V3Mo5N8 in P-3m1 by optB86b-vdW → average DOS within approximately ±0.4 eV of the Fermi level 0.493 states/eV per atom
Sc2Pd2Pb in P4/mbm, Zn substituting for Pb, 1 in 6 by r²SCAN → average DOS within approximately ±0.4 eV of the Fermi level 0.539 states/eV per atom
NiV2Se6 in C2/m, no. 12, S dopant on a Se site (S_{Se}) (site 2 of 3), 1/18 substitution by HSE12s → average DOS within approximately ±0.4 eV of the Fermi level 0.152 states/eV per atom
ordered Ba0.0625Sr0.9375 in P4/mmm, no. 123 by r²SCAN → average DOS within approximately ±0.4 eV of the Fermi level 1.252 states/eV per atom